First-principles data

Crystal; Space group; Case; Functional; Remark; Result
TiSi; Pnma, orthorhombic; Ge impurity, chemical-potential range limited by precipitation of the pure elements or by vacancies forming spontaneously, without other compounds as competing phases; r2SCAN; this method missed its lab check; "equilibrium Ea for Si-vacancy-assisted diffusion from the ground-state site, Ti-rich 4.17 eV; Si-rich equilibrium activation enthalpy of diffusion via V_Si, with its most stable site as the zero of energy 5.78 eV"
TiSi2; Cmcm, orthorhombic; Cd impurity, chemical-potential range limited by precipitation of the pure elements or by vacancies forming spontaneously, without other compounds as competing phases; r2SCAN; this method missed its lab check; "equilibrium Ea for Si-vacancy-assisted diffusion from the ground-state site, Ti-rich 0.86 eV; Si-rich equilibrium activation enthalpy of diffusion via V_Si, with its most stable site as the zero of energy 1.57 eV"
TaSi2; P6_222, hexagonal; Sb impurity, chemical-potential range limited by precipitation of the pure elements or by vacancies forming spontaneously, without other compounds as competing phases; RPBE on r²SCAN geometries; the same calculation in r2SCAN missed its lab check; "equilibrium Ea for Si-vacancy-assisted diffusion from the ground-state site, Ta-rich 1.65 eV; Si-rich equilibrium activation enthalpy of diffusion via V_Si, with its most stable site as the zero of energy 2.32 eV"
IrSi; Pnma, orthorhombic; Bi impurity, chemical-potential range limited by precipitation of the pure elements or by vacancies forming spontaneously, without other compounds as competing phases; r2SCAN; "this method missed its lab check; this route is in doubt"; "equilibrium Ea for Si-vacancy-assisted diffusion from the ground-state site, Ir-rich 2.92 eV; Si-rich equilibrium activation enthalpy of diffusion via V_Si, with its most stable site as the zero of energy 4.40 eV"